DFT results

amorphous In-Zn-O with In:Zn = 1:5, metal atom (of those within 4 Å) whose 1s level changes most at an O vacancy (charge +2) | HSE06 ΔSCF on r2SCAN geometries (remark: not checked against measurements; a learned potential made the glass; some sites aren't minima in HSE06; some sites include a lasting rearrangement of the glass) | 1-standard-deviation spread of the Zn 2p XPS chemical shift over the 24 sites at which that atom is zinc: 0.34 eV